DFT results

Pb(In) (next to 3 As and 1 Sb) in In2Al6AsSb7 (space group P3m1, no. 156) (substitution level 1/6) was studied in r2SCAN+rVV10 (remark: doubtful), where its net spin magnetization integrated over the cell equals 0.250 Bohr magnetons and its maximum local spin moment equals 0.027 Bohr magnetons.
Substitutional vanadium on the titanium site in tetragonal PbTiO3 (25% V doping) was studied in LDA+U, where its net spin magnetization integrated over the cell equals 1 Bohr magnetons and its maximum local spin moment equals 0.991 Bohr magnetons.
A neutral F vacancy in InCdGaF6 (space group P312) (27-atom cell) was studied in PBEsol (remark: doubtful), where its net spin magnetization integrated over the cell equals 0.333 Bohr magnetons and its maximum local spin moment equals 0.039 Bohr magnetons.
Gd(In) in 3R-CuInO2 (substitution level 1/7) was studied in r2SCAN, where its net spin magnetization integrated over the cell equals 7 Bohr magnetons and its maximum local spin moment equals 6.740 Bohr magnetons.
Ag substituting for Cu (site 2 of 2) in Cu3V2O8 (space group P21/c) (1 in 6) was studied in r2SCAN+rVV10 (remark: not the ground state), where its net spin magnetization integrated over the cell equals 6 Bohr magnetons and its maximum local spin moment equals 0.682 Bohr magnetons.
Si(Sb) in La3SbO3 (space group P-1, no. 2) (substitution level 1/4) was studied in LDA (remark: doubtful), where its net spin magnetization integrated over the cell equals 0.002 Bohr magnetons and its maximum local spin moment equals 0.000 Bohr magnetons.
In(Mg) in MgPtO3 (space group R3c, no. 161) (substitution level 1/8) was studied in LDA (remark: doubtful), where its net spin magnetization integrated over the cell equals 0.000 Bohr magnetons and its maximum local spin moment equals 0.000 Bohr magnetons.
Within vdW-DF-cx, V(K)^{0} (12-fold site) in γ-K2CO3 (24-atom host supercell) is found to have a net spin magnetization integrated over the cell of 1 Bohr magnetons and a maximum local spin moment of 0.105 Bohr magnetons.